PW91 gives a 2D sheet of Cl3Cr a theoretical band gap of 1.77 eV. PBE gives the neutral point defect S_Ge in a sheet of GeS (32-atom cell) (remark: doubtful) an ionization energy of 4.99 eV. PBE+D3(BJ) gives GaInSSe [R3m] an electron effective mass of 0.12 electron masses. LDA gives S2Se2SnTi [P3m1] a density of states within about 0.4 eV of the Fermi level of 0.194 states/eV per atom. WC predicts that ordered Ge0.25Sn0.375Si0.375 [R3m] has a density of states within about 0.4 eV of the Fermi level of 0.082 states/eV per atom. PBEsol predicts that a 2D sheet of Ga3SeTe2 has an electron affinity of 3.59 eV. PBEsol predicts that Mo3Se3Tl(0001) surface [P6_3/m] (6.7 Å film) has a surface energy of 1.02 J/m². PBE predicts that Si substituting for Bi in a sheet of BiSbTe3 (25% Si) (remark: doubtful: the moment doesn't fit the electron count, so bands are partly filled on this k-mesh) has a net spin moment of the cell of 0.778 μB and a largest spin moment on one atom of 0.098 μB.